Calculated properties

| Crystal | Symmetry | Case | Functional | Remark | Result |
|---|---|---|---|---|---|
| monoclinic HfO2 | - | H_{i}-Y_{Hf} pair, charge -1, spin 1/2, about C1 symmetry, nucleus: H with 1 O at 0.98 Å, 1 Hf at 2.33 Å and 1 Y at 2.73 Å, part of the defect, 2.33 Å from the atom with the most spin | HSE06 | this charge is never the stable one | ¹H isotropic hyperfine coupling constant 8.29 MHz; electron–nuclear dipolar coupling A_dip of ¹H (A∥ = A_iso + 2A_dip) 2.14 MHz; Voronoi atomic spin population ρ 0.012 electrons; s-projected spin magnetization within the atom's PAW sphere 0.002 electrons |
| β-Ga2O3 | C2/m | Zn on Ga's site next to interstitial H, charge +1, spin 1/2, on the Ga site with 4 O at a mean 1.84 Å, about C1 symmetry, nucleus: H with 1 O at 1.02 Å, part of the defect, 3.27 Å from the atom with the most spin | DD-PBE0 on HSE06 geometries | - | ¹H isotropic hyperfine coupling constant 0.00 MHz; electron–nuclear dipolar coupling A_dip of ¹H (A∥ = A_iso + 2A_dip) 1.76 MHz; Voronoi atomic spin population ρ 0.000 electrons |
| rutile TiO2 | P42/mnm | Al on Ti's site next to interstitial H, charge +1, spin 1/2, about C1 symmetry, nucleus: H with 1 O at 0.98 Å, part of the defect, 2.89 Å from the atom with the most spin | r2SCAN on HSE06 geometries | - | ¹H isotropic hyperfine coupling constant 0.31 MHz; electron–nuclear dipolar coupling A_dip of ¹H (A∥ = A_iso + 2A_dip) 2.38 MHz; Voronoi atomic spin population ρ 0.000 electrons |
| Hf1 O4 Zr1 | No. 7 | H_{i}-La_{Zr} pair, polar orthorhombic phase, Hf and Zr in alternate (001) planes, charge +1, spin 1/2, about C1 symmetry, nucleus: H with 1 O at 0.97 Å, 1 Hf at 2.40 Å, 1 Zr at 2.48 Å and 1 La at 2.92 Å, part of the defect, 5.01 Å from the atom with the most spin | PBEsol on HSE06 geometries | a lower, rearranged state exists | ¹H isotropic hyperfine coupling constant 0.00 MHz; electron–nuclear dipolar coupling A_dip of ¹H (A∥ = A_iso + 2A_dip) 0.45 MHz; Voronoi atomic spin population ρ 0.000 electrons |